The open step along [11-2] on the (111) surface of cobalt disilicide (CaF2-type, no reconstruction, step one layer high) was studied in LDA on rescaled PBEsol geometries (remark: the same calculation in r2SCAN+rVV10 missed its lab check), where its ratio of this step's formation energy per length to that of the close-packed B-type step with a triangular microfacet equals 1.18 and its E_step per unit length (extrapolated to L → ∞ from terrace widths L = 5.6–13.1 Å) equals 213.5 meV/Å.